isolated Sb adatom at the A step of stepped Pt(111) (square microfacet); PBEsol; distance to the nearest Pt atom at the step's foot: 2.66 angstrom; QTAIM charge at the foot of the step: 0.79 e; unsigned Hirshfeld atomic spin moment at the foot of the step: 0.00 Bohr magnetons